Calculated properties

| compound | case | functional | remark | result |
|---|---|---|---|---|
| fcc Rh symmetric tilt Σ5 (310)/[001] GB with Mn solute | lowest-energy site, one solute atom per 0.91 nm² | DFT (r2SCAN) | - | shortest Mn–Rh interatomic distance involving the solute 2.68 Å; q<sub>Bader</sub> of the Mn solute 0.94 e; atomic magnetic moment of the Mn solute, Hirshfeld partitioning 4.02 μB; V<sub>Voronoi</sub> of the Mn solute 16.4 Å³ |
| Mn substitution for Rh at the coincidence-lattice interface between RhAl(110) and O-terminated α-quartz SiO<sub>2</sub>(0001) | minimum-energy site, areal solute density 1/1.25 nm⁻², commensurate 10:6 surface cells, θ = 0°, ε(SiO<sub>2</sub>) = 0.9%, -1.1% | DFT (r2SCAN) | an idealized interface, with no sites tried inside the SiO2; the partner has distorted | shortest Mn–Rh interatomic distance involving the solute 2.62 Å; shortest Mn–Al interatomic distance involving the solute 2.86 Å; shortest Mn–O interatomic distance involving the solute 2.93 Å; q<sub>Bader</sub> of the Mn solute 0.84 e; atomic magnetic moment of the Mn solute, Hirshfeld partitioning 4.15 μB; V<sub>Voronoi</sub> of the Mn solute 17.1 Å³ |